Within r²SCAN, SnY (space group Pnma) is found to have an electrons per atom (filled shells, Y 4d) of 2.1, a band centre from the Fermi level (filled shells, Y 4d) of -1.87 eV, an electrons per atom (filled shells, Sn 5s) of 1.3, a band centre from the Fermi level (filled shells, Sn 5s) of -7.76 eV, an electrons per atom (filled shells, Sn 5p) of 3.0 and a band centre from the Fermi level (filled shells, Sn 5p) of -2.57 eV.

Within r2SCAN with spin–orbit coupling, Bi<sub>2</sub>Cl<sub>9</sub>Rb<sub>3</sub> (space group P321) is found to have a valence spin splitting of 0.00 meV, a conduction spin splitting of 13 meV and a conduction spin splitting coefficient α of 0.24 eV Å.

Within r²SCAN, KPb(CO3)2 (space group C2/c) is found to have a daylight through a 10 nm film of 87 %, a width of hyperbolic range of 0.64 eV and a mean interband ε2 from 800 to 2500 nm of 1.5.

N<sub>6</sub>NbSc<sub>5</sub> (space group C2/m) was studied in r²SCAN, where its shear modulus equals 179 GPa, its Young's modulus equals 427 GPa, its Poisson ratio equals 0.19, its density equals 4.99 g/cm³, its hydrostatic bulk modulus equals 233 GPa and its universal anisotropy index equals 0.00.